- amorphous HfO2 with 6.7 OH per nm², reaction O-H* + ZrCl4 → O-ZrCl3* + HCl at a full inhibitor layer of (dimethylamino)trimethylsilane (bound by SiMe3(NMe2) + H* → SiC3H9* + C2H7N; 2.5 per nm²), 1.19 nm² cell, gas at 10 Pa: transition-state theory on optB88-vdW//r2SCAN+rVV10 (remark: not checked against measurements; one patch of a glass that a learned potential made; with estimated vibrations) log10(r_net / s⁻¹) per site at 150 °C, competing reactions neglected 1.8, log10(r_net / s⁻¹) per site at 250 °C, competing reactions neglected 1.1, log10(r_net / s⁻¹) per site at 350 °C, competing reactions neglected 0.6